Formula, Space group, Theory, E_vac − EF [eV]
PdPt₅(130) slab, Cmmm, r2SCAN, 5.3